Calculated properties

- one Re atom on free-standing monolayer h-BN with a four-atom hole (one B and its three neighbours): RPBE on r²SCAN+rVV10 geometries (remark: the same calculation in r2SCAN+rVV10 missed its lab check; the path didn't fully converge) energy difference between the penetration transition state and an adatom on the pristine sheet, positive if the transition state is higher -2.62 eV
- Re adatom on free-standing 1L 1H-TaS2 with one V_Ta point defect: r²SCAN+rVV10 on rev-vdW-DF2 geometries (remark: this method missed its lab check; noisy, as this method makes the sheet falsely magnetic) energy at the global minimum site vs. adatom on the pristine sheet -7.28 eV